Within TASK, monoclinic ZnMgPb2S4 (Pm) is found to have a direction-averaged hole mass m_h (harmonic mean) of 1.050 m_0.
Within PBEsol+SOC, cubic RuCrNb2 (Fm-3m) (remark: doubtful) is found to have a Fermi velocity averaged over the Fermi surface of 3.385 10⁵ m/s.